Computed values

Compound	Space group	System	Functional	Mean NN distance [Å]	Thickness excluding van der Waals radii [Å]	Length of lattice vector a [Å]
AsP	P3m1, No. 156	2D sheet, 1L nanosheet	r²SCAN+D3(BJ)	2.366	1.301	3.423